CrTa<sub>2</sub>O<sub>5</sub>N (Cmmm)
functional: r2SCAN+U
n-type DOS effective mass: 0.98 m_0
effective density of states in the conduction band at 300 K: 2.4e+19 cm⁻³
ΔE to next CB (same spin): 0.34 eV
hole effective mass: 5.8 m_0
m<sub>h</sub>* (DOS): 6.3 m_0
hole effective density of states (Nv) at 300 K: 4e+20 cm⁻³

Ag<sub>2</sub>In<sub>8</sub>Ga (C2/m)
functional: r2SCAN meta-GGA
Ag 4d contribution to N(E<sub>F</sub>) in states per eV per Ag atom: 0.046
In 5s contribution to N(E<sub>F</sub>) in states per eV per In atom: 0.097
In 5p contribution to N(E<sub>F</sub>) in states per eV per In atom: 0.32
Ga 4s contribution to N(E<sub>F</sub>) in states per eV per Ga atom: 0.067
Ga 4p contribution to N(E<sub>F</sub>) in states per eV per Ga atom: 0.23